Computed values

| compound | symmetry | system | method | result |
|---|---|---|---|---|
| rhombohedral Nb₃TiLaSr₃O₁₂ | R-3m | - | r2SCAN | contrast of the reflectance between polarisations at 633 nm 5 points; mean ε2 of the transitions between bands from 800 to 2500 nm 3.8; mean absorption of a small sphere in water from 700 to 1350 nm 35.3 μm² per μm³; mean absorption of a small sphere in water from 400 to 700 nm 21.4 μm² per μm³ |
| monoclinic TaHg₄Bi₂O₃F₇ | Pc | wavelength: 633, thickness: 10 | r2SCAN+rVV10 | contrast of the reflectance between polarisations at 633 nm 72 points |
| Li2MgGa | P-43m | - | r2SCAN | contrast of the reflectance between polarisations at 633 nm 0 points |
| tetragonal ZrHf₂MgN₄ | P4/mmm | - | r2SCAN | contrast of the reflectance between polarisations at 633 nm 13 points; mean ε2 of the transitions between bands from 800 to 2500 nm 0.5; mean absorption of a small sphere in water from 700 to 1350 nm 6.4 μm² per μm³; mean absorption of a small sphere in water from 400 to 700 nm 44.0 μm² per μm³ |
| Y8ZnHf7N16 | R-3m | - | r2SCAN | contrast of the reflectance between polarisations at 633 nm 8 points; redness a* less yellowness b* 33 |
| rhombohedral Sn₆ON₇ | R3m | - | r2SCAN | contrast of the reflectance between polarisations at 633 nm 7 points; mean ε2 of the transitions between bands from 800 to 2500 nm 2.0; mean absorption of a small sphere in water from 700 to 1350 nm 14.0 μm² per μm³; mean absorption of a small sphere in water from 400 to 700 nm 2.9 μm² per μm³ |
| orthorhombic Au₂PtCa₅ | Pbam | - | r2SCAN | contrast of the reflectance between polarisations at 633 nm 3 points |
| cubic SnCuMg | F-43m | wavelength: 633, thickness: 10 | PBEsol | contrast of the reflectance between polarisations at 633 nm 0 points; redness a* less yellowness b* 28 |
| monoclinic Y₅CaP₂S₄ | C2/m | - | r2SCAN | contrast of the reflectance between polarisations at 633 nm 11 points; mean ε2 of the transitions between bands from 800 to 2500 nm 5.8; mean absorption of a small sphere in water from 700 to 1350 nm 34.3 μm² per μm³; mean absorption of a small sphere in water from 400 to 700 nm 10.7 μm² per μm³ |
| rhombohedral WTiBiO₆ | R3 | - | r2SCAN | contrast of the reflectance between polarisations at 633 nm 3 points; mean ε2 of the transitions between bands from 800 to 2500 nm 1.5; mean absorption of a small sphere in water from 700 to 1350 nm 22.5 μm² per μm³; mean absorption of a small sphere in water from 400 to 700 nm 2.0 μm² per μm³ |
| tetragonal Bi₄Y₂Nd₄Sr₂O₆Te | I4/mmm | - | r2SCAN | contrast of the reflectance between polarisations at 633 nm 29 points; redness a* less yellowness b* 47 |
| Sc7O2N5 | R-3m | - | r2SCAN | contrast of the reflectance between polarisations at 633 nm 26 points; mean ε2 of the transitions between bands from 800 to 2500 nm 10.9; mean absorption of a small sphere in water from 700 to 1350 nm 33.6 μm² per μm³; mean absorption of a small sphere in water from 400 to 700 nm 10.3 μm² per μm³ |
| rhombohedral AlPdO₂ | R-3m | - | r2SCAN | contrast of the reflectance between polarisations at 633 nm 18 points; mean ε2 of the transitions between bands from 800 to 2500 nm 3.9; mean absorption of a small sphere in water from 700 to 1350 nm 12.0 μm² per μm³; mean absorption of a small sphere in water from 400 to 700 nm 30.7 μm² per μm³ |
| Cs2HgSbCl6 | Fm-3m | wavelength: 633, thickness: 10 | r2SCAN+rVV10 | contrast of the reflectance between polarisations at 633 nm 0 points |
| rhombohedral Al₃PtLi₂O₆ | R-3m | - | r2SCAN | contrast of the reflectance between polarisations at 633 nm 3 points; mean ε2 of the transitions between bands from 800 to 2500 nm 2.8; mean absorption of a small sphere in water from 700 to 1350 nm 21.3 μm² per μm³; mean absorption of a small sphere in water from 400 to 700 nm 13.9 μm² per μm³ |
| tetragonal Nd₂CaB₁₅H₂ | I4/mmm | - | r2SCAN | contrast of the reflectance between polarisations at 633 nm 3 points; mean ε2 of the transitions between bands from 800 to 2500 nm 16.2; mean absorption of a small sphere in water from 700 to 1350 nm 27.2 μm² per μm³; mean absorption of a small sphere in water from 400 to 700 nm 7.2 μm² per μm³ |